DFT results

* CoNi2Si6 [Immm, orthorhombic], -0.5% (001) biaxial strain: DFT-PBEsol lattice constant a 3.763 Å, lattice constant b 5.305 Å, lattice constant c 11.39 Å, density 5.036 g/cm³, mean distance to the nearest neighbour 2.298 Å, shortest distance from Si to its first shell of neighbours 2.293 Å
* kesterite copper zinc tin sulfide, +1.6% (001) biaxial strain: DFT-PBEsol lattice constant a 5.469 Å, lattice constant c 10.54 Å, density 4.628 g/cm³, mean distance to the nearest neighbour 2.316 Å, shortest distance from Cu to its first shell of neighbours 2.290 Å, longest distance from Cu to its first shell of neighbours 2.292 Å; vs experimental value: unstrained Cu2ZnSnS4 (kesterite, I-4): a = 5.434, c = 10.856 Å (single crystal, single-crystal XRD), density = 4.56 g/cm³
* AgCu [P3m1, trigonal], -1.5% (11-20) biaxial strain: DFT (r2SCAN) lattice constant a 2.750 Å, lattice constant c 8.671 Å, density 9.867 g/cm³, mean distance to the nearest neighbour 2.581 Å, shortest distance from Cu to its first shell of neighbours 2.470 Å, longest distance from Cu to its first shell of neighbours 2.817 Å; vs experimental value: unstrained AgCu (amorphous): density = 9.75 g/cm³ (metallic glass)
* Co3LiO6 [C2/m, monoclinic], +1% (001) biaxial strain: DFT-PBEsol lattice constant a 4.865 Å, lattice constant b 8.397 Å, lattice constant c 5.072 Å, density 4.738 g/cm³, mean distance to the nearest neighbour 1.893 Å, shortest distance from Li to its first shell of neighbours 2.145 Å